Computed values

bare TiN(100), Mo(CO)6 adsorbed on a full inhibitor layer of butanethiol (bound by BuSH → C4H9S* + ½ H2; 5.6 per nm²), 1.78 nm² cell; r2SCAN+rVV10 (remark: its electronic state is in doubt; the reference layer relaxed to a lower form); closest approach of the molecule's O to any inhibitor H atom: 2.52 angstrom; precursor Mo height relative to the top of the undisturbed layer (highest heavy atom): 4.0 angstrom; Bader charge of the adsorbate: -0.02 e